Computed values

monoclinic HfO2 (#14), vanadium-on-hafnium substitution, net spin 1 μB at charge +2 and 0 μB at charge +1 / HSE06 (remark: the same atoms are lower as another defect; from an extrapolated curve; such values missed their lab check) / E(q = +2, R_eq of q = +1) − E(q = +2, R_eq of q = +2) 1.02 eV / Huang–Rhys factor in charge state +2, starting from the geometry of charge state +1 30
α-quartz SiO2 (P3221), C on O's site, net spin 2 μB at charge 0 and 1 μB at charge -1 / DD-r2SCAN (remark: such values missed their lab check) / E(q = 0, R_eq of q = -1) − E(q = 0, R_eq of q = 0) 1.33 eV / Huang–Rhys factor in charge state 0, starting from the geometry of charge state -1 25 / effective mode energy in charge state 0, one-dimensional 0/-1 configuration coordinate 45 meV / E(q = -1, R_eq of q = 0) − E(q = -1, R_eq of q = -1) 1.32 eV / Huang–Rhys factor in charge state -1, starting from the geometry of charge state 0 25 / effective mode energy in charge state -1, one-dimensional 0/-1 configuration coordinate 45 meV